SevenNet-l3i5 (machine-learned potential) predicts that chlorine (Cl) (space group Cmce, #64) (remark: doubtful: it includes the strain energy of another functional's geometry) has an E − E(P21/c) of -5.68 meV atom⁻¹.